* α-cristobalite SiO2(101) with 4.9 single Si-OH groups per nm², reaction O-Sc(C5H5)2* + O3 → O-Sc(C5H5)(C5H5O3)* (oxidant's insertion; following O-H* + ScCp3 → O-Sc(C5H5)2* + CpH; the grafted Sc is bonded to one O and one OH of the surface), 1.63 nm² cell: transition-state theory on RPBE//r²SCAN+rVV10 (remark: not checked against measurements; one determinant describes ozone poorly) lg(k/s⁻¹), adsorbed state → TS, at 300 °C 8.4, lg(k/s⁻¹), adsorbed state → TS, at 400 °C 8.9
* Si(100)-(2×1):H (one H per dimer atom), reaction Si-H* + SiH2Me2 → Si-SiHMe2* + H2 (ligand exchange on a hydrogen-ended surface), 1.18 nm² cell: transition-state theory on rev-vdW-DF2//r²SCAN+rVV10 (remark: not checked against measurements) log10(kf/s⁻¹) at 300 °C starting from the adsorbed pre-reaction complex -5.2, log10(kf/s⁻¹) at 400 °C starting from the adsorbed pre-reaction complex -2.5
* β-Si3N4(0001) surface with 6.0 OH groups and 6.0 NH groups per nm², etch step (*N)2(*NH)SiF + HF(g) + HF(g) → (*N)2SiF2···*NH2 + HF(g) (HF adding across the Si-N back bond (to *NH), with a second HF as the proton's relay), 1.50 nm² cell: transition-state theory on HSE06-D3(BJ)//r²SCAN+rVV10 (remark: r2SCAN+rVV10 missed its lab check on barriers; a higher saddle may lie on the way; the products lie above the transition state; the surface is metastable, as it has a lower form) log₁₀[k(25 °C)/s⁻¹] for reaction from the adsorbed complex -3.4